DFT results

revPBE run on CoGe2Pt (100) (Pmn2_1), 5.4 Å thin film (remark: doubtful: it includes the strain energy of another functional's geometry) finished: surface energy σ = 1.26 J/m^2
DFT (PBEsol) run on diplatinum silicide (100) (I4/mmm), 9.8 Å thin film finished: surface energy σ = 1.83 J/m^2